DFT results

Task: estimate the DFT (r2SCAN) result for the neutral V$_{P}$ defect in YRh$_5$SnP$_2$ [P4/mmm] (pure-element reservoirs, 36-atom supercell).
Answer: defect formation energy 3.75 eV

Q: What does PET-OMat-S (machine-learned potential) give for Ti$_2$TaCo$_3$ [Imma]?
A: The volume is 13.4 Å³ per atom.

Task: estimate the revTPSS result for P substituting for S (4-fold site) in Pb2CdS3 [Imm2] (1 in 15).
Answer: computed widest gap near the Fermi level 0.537 eV and computed gap between filled and empty levels 0.000 eV

Task: estimate the HISS result for BaCdS$_2$ (001) [Pnma] (20.7 Å thick) (remark: doubtful: it includes the strain energy of another functional's geometry).
Answer: surface energy 0.51 J/m²

Task: estimate the DFT-LDA result for the (010) surface of C54 TiGe2 [Fddd] (6.4 Å film).
Answer: surface energy 1.59 J/m²

Task: estimate the DFT (r2SCAN) result for the neutral Ga$_{i}$ defect in LaIr$_2$GaGe [P4/nmm] (30-atom host supercell).
Answer: density of states within about 0.4 eV of the Fermi level 0.426 states/eV per atom

Q: What does DFT (r2SCAN) give for NbIr (001) [P2$_1$/m] (9.8 Å thick) (remark: doubtful: it includes the strain energy of another functional's geometry)?
A: The surface energy is 2.28 J/m².

Q: What does TPSS give for the Ta$_{As}$ defect in Cu$_3$AsS$_4$ [P-43m] (1 in every 4 substituted) (remark: doubtful: it includes the strain energy of another functional's geometry)?
A: The substitution energy is -2.43 eV.

Q: What does DFT (r2SCAN) give for Pd$_7$SeTe$_8$ [C2/m] (intermediate pair configuration) (remark: doubtful: the cell, or its vacuum, may be too small for this result)?
A: The interaction energy of the pair (negative for attraction) is -0.359 eV.

Q: What does DFT (r2SCAN) give for PbSn$_2$CdTe$_4$ [Pmmm]?
A: The volume is 31.8 Å³ per atom.

Task: estimate the PET-MAD-S 1.6 (machine-learned potential) result for the neutral V$_{Se}$ defect in Pb$_2$Sn$_2$SeTe$_3$ [R-3m] (pure-element reservoirs, 32-atom supercell).
Answer: defect formation energy 2.17 eV

Q: What does r²SCAN+rVV10 give for the N$_{O}$ defect (site 4 of 4) in haradaite (SrVSi$_2$O$_7$) (1 in every 28 substituted) (remark: doubtful: it includes the strain energy of another functional's geometry)?
A: The substitution energy is 3.77 eV.

Q: What does DFT-LDA give for filled skutterudite BaFe$_4$Sb$_{12}$?
A: The density of states within about 0.4 eV of the Fermi level is 0.810 states/eV per atom, the spin polarisation near the Fermi level is -42.51 % and the largest spin moment on one atom is 0.489 μB.

Q: What does DFT (PBEsol) give for VPt$_8$ [I4/mmm]?
A: The volume is 14.7 Å³ per atom.

Task: estimate the DFT (r2SCAN) result for the Zn$_{Hg}$ defect in AgHg$_2$AlSe$_4$ [I-42m] (1 in every 8 substituted).
Answer: lattice constant a 6.062 Å, lattice constant c 11.56 Å, mean distance from the doped site to its 4 nearest neighbours 2.478 Å and change in volume per atom -1.723 %

Task: estimate the DFT (r2SCAN) result for the Sn$_{Co}$ defect in hcp Co (1 in every 36 substituted).
Answer: density of states within about 0.4 eV of the Fermi level 0.835 states/eV per atom, spin polarisation near the Fermi level -66.64 % and largest spin moment on one atom 1.868 μB